Computed values

Task: estimate the RPBE on r²SCAN geometries result for calcium diffusion by exchange with a vacancy in cubic HfN in Fm-3m, No. 225 (occupying the Hf lattice site, associated with a missing Hf atom) (remark: not checked against measurements; activation energies built on it missed their lab check).
Answer: migration barrier (in all three dimensions) 4.41 eV and top of the highest hop in which the guest moves (above the lowest guest-vacancy pair) 3.34 eV

Q: What does PBE0-D3(BJ)//ωB97X-D3(BJ) give for the gas-phase ligand-exchange reaction CuCl + GeH$_4$ → CuH + GeH$_3$Cl (remark: not checked against measurements; the saddle lies below the separated products)?
A: The activation enthalpy at 298 K (from separated reactants, singlet path) is 5.5 kJ/mol.

Q: What does HISS give for a substitutional lanthanum impurity at the hafnium site in orthorhombic HfO$_2$ in Pca2$_1$, No. 29 (μ$_{tot}$(q = +1) = 2 μB, μ$_{tot}$(q = 0) = 1 μB, q = 0 in a metastable atomic configuration) (remark: the same atoms are lower as another defect; the host itself traps this carrier about as well; this method missed its lab check)?
A: The transition level above valence band (+1/0) is 1.07 eV and the transition level below conduction band (+1/0) is 5.89 eV.

Task: estimate the PBEsol on HSE06 geometries result for a substitutional carbon impurity at the oxygen site in β-Ga$_2$O$_3$ (charge -1, spin 1/2, on the O site with 3 Ga at a mean 1.87 Å, about Cs symmetry, nucleus: Ga with 6 O at 1.94 to 2.12 Å, 3.43 Å from the atom with the most spin) (remark: the isotropic part lacks core polarization).
Answer: isotropic ⁶⁹Ga hyperfine coupling a -5.64 MHz and axial ⁶⁹Ga hyperfine coupling b (A∥ = a + 2b) 0.38 MHz

Q: What does harmonic transition-state theory on r²SCAN+rVV10//rev-vdW-DF2 give for the reaction Ni(EtCp)2* → Ni(cyclo[C(CHCH3)CHCHCHCH])(EtCp)* + H* on Ni/Si-terminated NiSi(111) precovered with 2.6 H per nm² (lateral cell area: 1.54 nm²) (remark: the same calculation in rev-vdW-DF2 missed its lab check on clean surfaces' barriers; any barrier to entering the layer is left out; may be too fast, as any rise to the separated fragments isn't counted)?
A: The log10 of the reaction probability per collision from the gas (300 °C, if the layer doesn't block it) is -0.8.

Q: What does PBE0-D3(BJ)//ωB97X-D3(BJ) give for gaseous Mn(SiH3)(CO)4 (name: tetracarbonyl(silyl)manganese) (remark: not checked against measurements)?
A: The vertical ionization energy is 8.67 eV, the adiabatic ionization energy (the cation is rearranged) is 7.72 eV, the adiabatic electron affinity is 2.64 eV and the anion vertical detachment energy is 3.01 eV.

Q: What does TASK on r²SCAN+rVV10 geometries give for Mo-site-doped 2H-MoTe$_2$ (P63/mmc) with an atomic ratio V/(Mo + V) of 4.17% (5.4×10²⁰ cm⁻³) (layered bulk crystal, periodic neutral dopants, pristine r2SCAN+rVV10 cell, no SOC) (remark: not checked against measurements; the mass is rough, as the band is strongly mixed)?
A: The band velocity relative to the undoped band's (corrected for the array's band folding, at the Fermi surface) is 0.79.

Q: What does HSE06-D3(BJ)//r²SCAN+rVV10 with a ωB97M-V cluster correction give for the reaction O-SiH2(NMe2)* + NH3 → O-SiH2(NH2)* + HNMe2 (co-reactant's ligand exchange; following O-H* + SiH2(NMe2)2 → O-SiH2(NMe2)* + HNMe2; the grafted Si is bonded to one O of the surface) on α-cristobalite SiO2(101) with 4.9 single silanols per nm² (1.63 nm² cell) (remark: not checked against measurements)?
A: The adsorption energy before reaction (negative if bound) is -0.59 eV, the reaction energy (from the separated reactants to the separated products) is 0.13 eV, the reaction energy (from the separated reactants to the adsorbed products, before desorption) is -0.30 eV and the desorption energy of the gaseous product is 0.43 eV.

Task: estimate the r²SCAN with half a core hole result for an O atom (neighbours Ga at 1.83 Å (which has 4 O), Zn at 1.92 Å (4 O), Zn at 2.00 Å (3 O); 3.23 Å from the defect) at an O vacancy (charge 0; the missing O was bonded to 4 Zn; nearest metals Zn at 1.8 Å, Zn at 1.8 Å, Zn at 1.9 Å, Zn at 3.0 Å and Ga at 3.3 Å) in Ga-Zn-O in the amorphous phase (Ga:Zn at. ratio 1:1) (broadening width 1 eV, energies corrected to reproduce the experimental peak in ZnO) (remark: not checked against measurements; a learned potential made the glass).
Answer: peak cross-section of the O K-edge absorption (1st of 3 peaks) 0.93 Mb, peak cross-section of the O K-edge absorption (2nd of 3 peaks) 0.83 Mb and peak cross-section of the O K-edge absorption (3rd of 3 peaks) 0.61 Mb

Q: What does r²SCAN on r²SCAN+rVV10 geometries give for a surface Pd atom (bonded to H and 9 Pd, and to B of the adsorbate; 0.1 Å above the adsorbate-free surface's top heavy atom; one of 2 alike) beside reacted B2H6 (split into B2H5 (on Pd) and H (on Pd)) on adsorbate-free Pd(111) (0.95 nm⁻² coverage) (remark: other products may be lower)?
A: The Bader charge of Pd (ground state) is 0.02 e and the Bader charge of Pd (with the core hole, counting its charge) is 0.19 e.

Task: estimate the HSE06 ΔSCF on r²SCAN+rVV10 geometries result for an O atom (in HO2; bonded to H and O; donating an H bond to N) of reacted O2 (turned into HO2 (with H from the slab, on Si)) on β-Si3N4(0001) with 6.0 Si-H and 6.0 NH per nm² (coverage 0.67 per nm²) (remark: its lab check passed, but had no case like this; other products may be lower; less sure, as electrons probably drifted into a level that the hole pulls down).
Answer: core-level O 1s binding energy (from the vacuum level of the adsorbate-free surface, calibrated to one measured line) 537.63 eV

Q: What does DFT (PBEsol) give for randomly distributed Mn_Mo substitutional defects in cubic Mo in Im-3m, No. 229 (c = 3.0/100 per lattice site, FM starting guess)?
A: The mean size of an atom's magnetic moment is 0.08 μB and the largest size of an atom's magnetic moment is 2.21 μB.

Q: What does r2SCAN meta-GGA give for As on Ga's site next to Mg on Ga's site in zinc-blende GaAs in F-43m (charge +1) (remark: such values missed their lab check, which had only other elements; one k-point can split like atoms by about 0.3 eV)?
A: The initial-state Ga 2p binding-energy shift from the perfect crystal (mean over 2 atoms 3.5 Å from the defect's centre) is 0.24 eV, the initial-state Ga 2p binding-energy shift from the perfect crystal (mean over 2 atoms 5.3 Å from the defect's centre, the lower in value of 2 sorts there) is 0.01 eV, the initial-state Ga 2p binding-energy shift from the perfect crystal (mean over 2 atoms 5.3 Å from the defect's centre, the higher in value of 2 sorts there) is 0.37 eV and the initial-state Ga 2p binding-energy shift from the perfect crystal (one atom 6.0 Å from the defect's centre) is 0.03 eV.

Q: What does r²SCAN on r²SCAN+rVV10 geometries give for a C atom (bonded to O and W; one of 3 alike) of intact adsorbed W(CO)6 on adsorbate-free W(110) (0.88 nm⁻² coverage) (remark: partly dissociated, with a bond stretched by over 18%; at best metastable, as a reacted form is lower)?
A: The Bader charge of C (ground state) is 0.90 e, the Bader charge of C (with the core hole, counting its charge) is 0.25 e, the adsorbate's gain of Bader electrons with the core hole (which overstates the charge transfer) is 0.93 and the range of the initial-state C 1s shifts over the like atoms (highest less lowest) is 0.23 eV.

Task: estimate the TASK result for a Ga vacancy near the GaN(0001)/Al$_2$O$_3$ interface (depth 0.8 Å in the GaN, Ga-polar (0001) face against Al$_2$O$_3$, interface 1) (remark: one site in one model; shallow levels aren't counted; the defect moves or rebonds away from this site; includes a wider rearrangement of the stack).
Answer: stable charge with the Fermi level at the VBM of GaN 3 e and stable charge with the Fermi level at the CBM of GaN -3 e

Q: What does HSE06 hybrid DFT give for a defect pair of a substitutional hafnium impurity at the zirconium site and a substitutional nitrogen impurity at the oxygen site in m-ZrO$_2$ (charge 0, spin 1/2, on the O site with 3 Zr at a mean 2.09 Å, about C1 symmetry, nucleus: Zr with 6 O at 2.07 to 2.28 Å and 1 N at 2.12 Å, 2.12 Å from the atom with the most spin) (remark: this charge is never the stable one)?
A: The quadrupole coupling eQVzz/h of ⁹¹Zr is -22.4 MHz, the field-gradient asymmetry η is 0.58, the net spin on the atom (in its Voronoi cell) is 0.005 electrons, the net s spin on the atom (in its PAW sphere) is -0.002 electrons, the net d spin on the atom (in its PAW sphere) is -0.002 electrons and the net f spin on the atom (in its PAW sphere) is 0.001 electrons.

Task: estimate the r²SCAN ΔSCF on r²SCAN+rVV10 geometries result for a Xe atom (no bond to the surface) of reacted XeF2 (split into Xe (with no bond to the surface) and 2 × F (on Al)) on bare Al(111) (coverage 0.91 per nm²) (remark: not checked against measurements; other products may be lower).
Answer: core-level Xe 3d5/2 binding-energy shift (relative to Xe bonded to 2 F in gaseous XeF2, after adding the adsorbate-free surface's work function) -5.30 eV, initial-state part of the Xe 3d5/2 shift (relative to Xe bonded to 2 F in gaseous XeF2, after adding the adsorbate-free surface's work function) -3.71 eV and final-state (screening) part of the Xe 3d5/2 shift (relative to Xe bonded to 2 F in gaseous XeF2, after adding the adsorbate-free surface's work function) -1.59 eV

Task: estimate the rev-vdW-DF2//r²SCAN+rVV10 result for the reaction Zr(NEtMe)4 → Zr(NEtMe)3* + NEtMe* (dissociative adsorption) on bare α-Al2O3(0001) (1.37 nm² cell) (remark: r2SCAN+rVV10 missed its lab check on barriers).
Answer: activation barrier (from the adsorbed state) 0.67 eV, transition-state energy (relative to the separated reactants) -5.31 eV and reverse barrier 0.09 eV

Q: What does r2SCAN meta-GGA give for an In atom (bonded to 4 O; to 5 O without the defect; 2.53 Å from the defect) at an O vacancy (charge 0; the missing O was bonded to 2 In and 1 Ga; nearest metals In at 1.8 Å, Ga at 1.8 Å, In at 2.5 Å, Ga at 3.6 Å and Ga at 3.6 Å) in amorphous In-Ga oxide (In:Ga = 1:2) (remark: not checked against measurements; a learned potential made the glass; with the core hole its sign may differ)?
A: The initial-state In 1s binding-energy shift (relative to its element's mean in the defect-free film) is 0.24 eV and the initial-state In 1s binding-energy shift (relative to the same atom without the defect) is 0.45 eV.

Task: estimate the ωB97M-V/SMD//B3LYP-D4 result for the fourth transition state in the aqueous oxidation of the Si-H bond of SiH(NH2)2-H (a cluster model of hydrogen-rich nitride or polysilazane) by H2O2 (3 further explicit waters, etchant at 1 mol/L, multistep oxidation; at this point: 3 H transfers).
Answer: Si-H Wiberg bond order (bond to the leaving group) 0.78, intrinsic atomic orbital charge on the central Si 1.28 e and intrinsic atomic orbital charge on the leaving H -0.25 e

Task: estimate the RPBE//r²SCAN+rVV10 result for the reaction OH* + N2H4 → NHNH2* + H2O (surface group's replacement) on hydroxylated cubic bixbyite In$_2$O$_3$(111) with 3.4 bridging OH groups per nm² (lateral cell area of 1.78 nm²) (remark: not checked against measurements; the barrier may be largely the molecule's release from another site).
Answer: activation barrier (from the adsorbed state) 0.73 eV, transition-state energy (relative to the separated reactants) 0.21 eV, reverse barrier (from the adsorbed products) 0.37 eV and overall barrier (largest rise from any state to a later one, desorption included) 0.73 eV

Task: estimate the r²SCAN+rVV10 on rescaled rev-vdW-DF2 geometries result for S in place of one N atom 4.8 Å below the N-terminated ε-TaN(10-11) surface (remark: the same calculation in rev-vdW-DF2 missed its lab check on pure metals).
Answer: substitution energy (S taken from gaseous H2S minus H2, N returned to gaseous NH3 minus 3/2 H2) 2.90 eV

Task: estimate the r2SCAN meta-GGA result for a titanium interstitial defect in orthorhombic Si$_2$CN$_4$ in Aea2, No. 41 (remark: the spin is unsure; a lower state may be missing).
Answer: unpaired electrons (charge -3) 1, local moment on the Ti atom (charge +3, in its PAW sphere) 0.92 μB, local moment on the Ti atom (charge +2, in its PAW sphere) 1.59 μB, local moment on the Ti atom (charge +1, in its PAW sphere) 0.88 μB, local moment on the Ti atom (charge -1, in its PAW sphere) 0.46 μB and local moment on the Ti atom (charge -3, in its PAW sphere) 0.25 μB

Q: What does HSE06 hybrid DFT give for the Cl_O defect in a-In-Ga-Zn-O with a cation ratio of In:Ga:Zn = 2:3:1 (mean value over the sites) (remark: a learned potential made the glass; not checked against measurements; the sites that gave a value needn't be typical)?
A: The Fermi level, counted upwards from the conduction band minimum, at which the ion takes two electrons and parts into a neutral O vacancy and a distant ion (charge +1) is 0.23 eV.